Computed values

| Formula | System | Theory | Remark | (+1/0) charge transition level above the VBM of amorphous SiO$_{2}$ [eV] | Conduction band minimum of amorphous SiO$_{2}$ minus the (+1/0) charge transition level [eV] |
|---|---|---|---|---|---|
| near-interface Si vacancy in SiO$_{2}$/Si$_{0.75}$Ge$_{0.25}$(001) with the Si$_{0.75}$Ge$_{0.25}$ strained to match Si | 7.8 Å into the Si0.75Ge0.25 from interface 1, at a site bonded to 1 Ge + 3 Si | HSE06 hybrid DFT | one site in one model; one charge is only metastable; this method missed its lab check | 3.56 | 3.92 |